DFT results

* ferroelectric orthorhombic HfO2, V_O-Mg_Hf pair, charge +1, spin 1/2, on the O site with 3 Hf at a mean 2.10 Å, about C1 symmetry, nucleus: O with 1 Mg at 2.06 Å and 3 Hf at 2.10 to 2.21 Å, 2.86 Å from the atom with the most spin: PBEsol on HSE06 geometries (remark: this charge is never the stable one; the electron may be partly the host's own) isotropic ¹⁷O hyperfine coupling a -2.34 MHz, axial ¹⁷O hyperfine coupling b (A∥ = a + 2b) -5.21 MHz, net spin on the atom (in its Voronoi cell) 0.032 electrons
* α-Al2O3 in R-3c, F_O-Ca_Al pair, charge -1, spin 1/2, about C1 symmetry, nucleus: O with 4 Al at 1.86 to 1.99 Å, 1.88 Å from the atom with the most spin: r2SCAN on HSE06 geometries (remark: this charge is never the stable one; in a test radical the isotropic part was over 25% off the all-electron value) isotropic ¹⁷O hyperfine coupling a -101 MHz, axial ¹⁷O hyperfine coupling b (A∥ = a + 2b) -6.18 MHz